[r2SCAN] Tl2HgSe2 (space group Pbam), (010) surface, 17.1 Å film: electron affinity χ = 4.26 eV
[HSE12s] HgPb2Br4 (space group C2/m, monoclinic), (001)-oriented surface, 14.4 Å film: electron affinity χ = 4.17 eV
[mTASK] CaAs2 (space group Pnma, orthorhombic), (010)-oriented surface, 3.8 Å film: electron affinity χ = 3.69 eV
[HSE12] NaLi2LaP2 (space group P-3m1, trigonal), (11-20)-oriented surface, 10.7 Å film: electron affinity χ = 2.45 eV